Simulation summary

Within transition-state theory on rev-vdW-DF2//r2SCAN+rVV10, HfCl4 adsorbed on a full inhibitor layer of pivalic acid (bound by tBuCOOH → C5H9O2* + ½ H2; 3.4 per nm²), less one molecule per cell, on bare Cu(111) slab (1.48 nm² cell) (remark: not checked against measurements; the inhibitors move aside, over an unknown barrier; with estimated vibrations) is found to have a Arrhenius activation energy of molecular desorption (250 °C) of 1.74 eV, a log10 of the rate constant of molecular desorption in s⁻¹ (150 °C) of -3.9, a log10 of the rate constant of molecular desorption in s⁻¹ (250 °C) of 0.1 and a log10 of the rate constant of molecular desorption in s⁻¹ (350 °C) of 2.8. Within RPBE on rescaled r2SCAN geometries, a free-standing 1.1 nm thick (100) film of CoSi (space group P213) (20 atomic layers, both faces Co/Si-terminated and cut 0.87 Å above the next Co/Si layer, with 5.2 F atoms/nm² adsorbed in an ordered layer on the top face, 300 K, current along the more conductive in-plane <100> axis) (remark: not checked against measurements; functionals differ widely on its moments) is found to have a ballistic conductance per width (Fermi level shifted by -0.2 eV) of 4.43 G₀/nm, a ballistic conductance per width (Fermi level shifted by -0.1 eV) of 3.77 G₀/nm, a ballistic conductance per width (Fermi level shifted by +0.1 eV) of 4.02 G₀/nm and a ballistic conductance per width (Fermi level shifted by +0.2 eV) of 3.77 G₀/nm. Within r2SCAN with semicore states, an O atom (bonded to 2 In and 1 Zn at 1.97 to 2.07 Å) in amorphous mixed oxide of indium, gallium and zinc in the atomic proportions 5:1:3 (defect-free, quenched sample 4) (remark: such values missed their lab check; a learned potential made the glass) is found to have a quadrupole coupling C_Q of ¹⁷O of 5.03 MHz. Within CCSD(T)//ωB97X-D3(BJ), the gas-phase electron-impact dissociative ionization Li(OH) + e⁻ → OH⁺ + Li + 2e⁻ (remark: not checked against measurements) is found to have a thermochemical threshold energy at 0 K of 17.35 eV. The reaction O-H* + HfCl4 → O-HfCl3* + HCl (first ligand exchange) on β-Si$_{3}$N$_{4}$(0001) terminated with 6.0 OH and 6.0 NH groups per nm² (1.50 nm² cell) was studied in transition-state theory on rev-vdW-DF2//r2SCAN+rVV10 (remark: r2SCAN+rVV10 missed its lab check on barriers; a lower path may exist; the products lie above the transition state), where its log10 of the rate constant of crossing the barrier in s⁻¹ (from the adsorbed state, 300 °C) equals 2.4 and its log10 of the rate constant of crossing the barrier in s⁻¹ (from the adsorbed state, 400 °C) equals 3.9. Hf$_{0.5}$Zr$_{0.5}$O$_{2}$:Si (Pca2₁, Si on 3.12% of cation sites) (stress-free, one quasi-random Zr16Hf15SiO64 cell) was studied in r2SCAN+rVV10, where its density equals 8.082 g/cm³ and its effective polar phonon frequency equals 310 cm-1. Within ωB97X-D3(BJ), gaseous GeF2I2 (name: difluorodiiodogermane) is found to have a Hirshfeld charge on the Ge atom of 0.45 e, a Hirshfeld charge on each F atom of -0.22 e and a Hirshfeld charge on each I atom of 0.00 e. Within scalar-relativistic r2SCAN, the phosphorus–vanadium neutral-atom pair in isolation (lowest electronic state found, head-on collision, by centre-of-mass energy) (remark: not checked against measurements; r2SCAN's free V atom has a configuration that isn't the lowest in CCSD(T)) is found to have a distance of closest approach (at 1 eV) of 1.617 Å, a distance of closest approach (at 3 eV) of 1.544 Å, a distance of closest approach (at 10 eV) of 1.385 Å, a distance of closest approach (at 30 eV) of 1.163 Å and a distance of closest approach (at 100 eV) of 0.915 Å.